Formula; Symmetry; Functional; Result
Tl2CaSe2; Ibam; r2SCAN+rVV10; "density 6.41 g cm⁻³; formation energy with respect to competing phases 217 meV atom⁻¹; cohesive energy 3.44 eV atom⁻¹"
NaMg4Pd5; P4/mmm; PBEsol; "density 6.74 g cm⁻³; formation energy with respect to competing phases 36 meV atom⁻¹; total DOS at the Fermi energy 0.26 per eV per atom"